When YZrRu₄ (space group F4̄3m) is calculated with DFT (r2SCAN), the enthalpy of formation is -0.32 eV/atom.
When ZrRh₂Zn (space group P4/mmm) is calculated with DFT (r2SCAN), the Zr 4d partial density of states at the Fermi level per eV per Zr atom is 0.29, the Rh 4d partial density of states at the Fermi level per eV per Rh atom is 0.40 and the Zn 3d partial density of states at the Fermi level per eV per Zn atom is 0.002.
We ran DFT (r2SCAN) on La₂Co₂Zn₃ (space group C2/m) and found that its dNN(Co–Co) is 2.31 Å, its nearest-neighbour Co–Zn distance is 2.44 Å, its dNN(Zn–Zn) is 2.57 Å and its nearest-neighbour La–Co distance is 2.95 Å.
We ran r²SCAN+U on CoInF₆ (space group P1̄) and found that its calculated direct gap Eg^dir is 2.40 eV.
When Sr₂Ca₆P (space group Fm3̄m) is calculated with DFT (r2SCAN), the 450 nm reflectance is 31 %, the 550 nm reflectance is 46 %, the 633 nm reflectance is 51 % and the 650 nm reflectance is 51 %.
We ran r²SCAN+rVV10 on K₂SnI₄ (space group Cmmm) and found that its mean energy of the filled iodine 5p states measured from the valence band edge is -1.57 eV.
When Kr (solid, Fm-3m) is measured, the refractive index is 1.367 (at 589 nm, 67 K) and the electronic permittivity is 1.8. We ran r²SCAN+rVV10 shifted to the HSE06 gap on hexagonal close-packed Kr and found that its zero-frequency electronic refractive index is 1.44, its high-frequency dielectric constant is 2.08, its n(589 nm) is 1.45, its long-wavelength Δn is 0.000, its birefringence Δn at 589 nm is 0.000 and its Abbe's number is 75.
When Sc₅Ni₂Ag (space group I4/mcm) is calculated with DFT (r2SCAN), the principal EFG component Vzz at the Ni site is -3.77 ×10²¹ V/m², the nickel electric field gradient (EFG) asymmetry parameter is 0.36, the unsigned quadrupole coupling constant (QCC) of Ni is 14.8 MHz, the maximum nickel nuclear quadrupole resonance (NQR) frequency is 7.54 MHz, the principal EFG component Vzz at the Ag site is 2.18 ×10²¹ V/m² and the silver electric field gradient (EFG) asymmetry parameter is 0.00.
When La₂MgO₄ (space group Cmce) is calculated with hybrid DFT (HSE06), the calculated Eg is 4.67 eV.
We ran DFT (r2SCAN) on Pb8Cd(BO3)6 (space group R-3) and found that its enthalpy of formation is -1.91 eV/atom.
When C₇H₃AsF₈N₄S₃ (space group P1̄) is calculated with r²SCAN+rVV10, the calculated direct gap Eg^dir is 1.72 eV.
We ran r²SCAN+rVV10 on C₁₇H₁₄N₂O₄ (space group P1̄) and found that its nearest-neighbour H–O distance is 1.01 Å, its nearest-neighbour C–H distance is 1.08 Å, its nearest-neighbour C–O distance is 1.23 Å, its nearest-neighbour O–N distance is 1.30 Å, its nearest-neighbour C–N distance is 1.33 Å and its dNN(C–C) is 1.37 Å.